formula; symmetry; theory; result
V(BF4)2; C2/c, no. 15; r²SCAN+U; stiffness matrix element C46 -4.0 GPa
Ni12IrGe3 (nickel iridium germanide); P4/mmm, no. 123; r²SCAN; "stiffness matrix element C11 304 GPa; stiffness matrix element C12 172 GPa; stiffness matrix element C13 173 GPa; stiffness matrix element C33 306 GPa; stiffness matrix element C44 110 GPa; stiffness matrix element C66 117 GPa"
Hf2Se (dihafnium selenide); P63/mmc, no. 194; r²SCAN; "stiffness matrix element C11 187 GPa; stiffness matrix element C12 80.5 GPa; stiffness matrix element C13 82.2 GPa; stiffness matrix element C33 272 GPa; stiffness matrix element C44 97.3 GPa"
Rb3LaBi2S6 (rubidium lanthanum bismuth sulfide); C2/m, no. 12; r²SCAN+rVV10; "stiffness matrix element C11 80.7 GPa; stiffness matrix element C12 24.9 GPa; stiffness matrix element C13 28.3 GPa; stiffness matrix element C22 80.9 GPa; stiffness matrix element C23 28.5 GPa; stiffness matrix element C33 68.2 GPa"